First-principles data

PET-OMat-S (machine-learned potential) gives P replacing Se (PSe) in tetragonal ordered In0.5Al0.5Se (space group No. 140) (substituted fraction x = 1/16) a substitution energy E_sub of 1.36 eV.